{"formula": "Zn5CuCo2Sc2", "sg": "P4/mbm, #127", "xc": "r2SCAN", "states at the Fermi level [per eV per atom]": 0.56}
{"formula": "ordered Hf2NiAs0.5P0.5", "sg": "Pm, #6", "xc": "r2SCAN", "states at the Fermi level [per eV per atom]": 0.52}
{"formula": "Sr2Pd4In3Ge", "sg": "P-4m2", "xc": "r2SCAN", "states at the Fermi level [per eV per atom]": 0.47}
{"formula": "InRh5Y2B2", "sg": "P4/mbm, #127", "xc": "r2SCAN", "states at the Fermi level [per eV per atom]": 0.31}
{"formula": "Zn8PtPd2", "sg": "C2/m, #12", "xc": "r2SCAN", "states at the Fermi level [per eV per atom]": 0.26}
{"formula": "AlGa4Zn3", "sg": "R-3m, #166", "xc": "r2SCAN", "states at the Fermi level [per eV per atom]": 0.33}
{"formula": "Sn4Ni15Nb", "sg": "P4/mmm, #123", "xc": "r2SCAN", "states at the Fermi level [per eV per atom]": 0.20}
{"formula": "Ga2PdLa8", "sg": "C2/m, #12", "xc": "r2SCAN", "states at the Fermi level [per eV per atom]": 0.76}
{"formula": "antifluorite diberyllium boride", "xc": "r2SCAN", "states at the Fermi level [per eV per atom]": 0.24}
{"formula": "Fe4Ni15Si", "sg": "P4/mmm", "xc": "r2SCAN", "states at the Fermi level [per eV per atom]": 0.62}
{"formula": "Zn2Pt9Mn", "sg": "P4/mmm, #123", "xc": "r2SCAN", "states at the Fermi level [per eV per atom]": 0.77}
{"formula": "WSb2S", "sg": "C2/m", "xc": "r2SCAN", "states at the Fermi level [per eV per atom]": 0.15}